orthorhombic Cu$_{5}$Pd$_{4}$ [Immm, #71], neutral vacant palladium site, cell size N$_{atoms}$ = 27
functional: r²SCAN+D3(BJ)
electronic density of states near the Fermi level (within about 0.4 eV): 0.510 states/eV per atom

Co2Ni7PtPd2 [I4mm]
functional: DFT (PBEsol)
electronic density of states near the Fermi level (within about 0.4 eV): 1.396 states/eV per atom
spin polarisation of the electronic states near the Fermi level: -56.62 %
largest local magnetic moment (spin contribution): 1.786 μ_B

orthorhombic Cd$_{2}$Cu$_{3}$MgY$_{3}$ [Amm2, #38]
functional: DFT (PBEsol)
electronic density of states near the Fermi level (within about 0.4 eV): 0.746 states/eV per atom
highest phonon frequency at q = 0 for the cell used in the calculation: 253.6 cm-1
alloy formation enthalpy from the P$\bar{6}$2m parent compounds MgYCu and CdYCu: -6.599 meV/atom

monoclinic Ge$_{4}$Ir$_{3}$Pt [Pm, #6], neutral vacant platinum site, cell size N$_{atoms}$ = 32
functional: HSE06 hybrid DFT
electronic density of states near the Fermi level (within about 0.4 eV): 0.280 states/eV per atom

hexagonal Al$_{3}$CoSc$_{2}$ [P6$_{3}$/mmc, #194], neutral aluminum-on-cobalt antisite defect, cell size N$_{atoms}$ = 36
functional: MS-PBEl
electronic density of states near the Fermi level (within about 0.4 eV): 0.636 states/eV per atom

tetragonal Ta$_{3}$W$_{2}$ [I4/mmm, #139], neutral tantalum-on-tungsten antisite defect, cell size N$_{atoms}$ = 25
functional: r2SCAN meta-GGA
electronic density of states near the Fermi level (within about 0.4 eV): 0.917 states/eV per atom

orthorhombic HfPdSb [Pnma, #62], cadmium on the antimony site, 1 out of 8
functional: r²SCAN+SOC
electronic density of states near the Fermi level (within about 0.4 eV): 0.403 states/eV per atom

tetragonal Ag$_{2}$AsS$_{4}$Zn [I$\bar{4}$, #82], germanium on the arsenic site, 1 out of 4
functional: r2SCAN meta-GGA
remark: doubtful: the cells may differ in a second way, such as a distortion that only some of them made, so their differences needn't come from the stated change
electronic density of states near the Fermi level (within about 0.4 eV): 0.173 states/eV per atom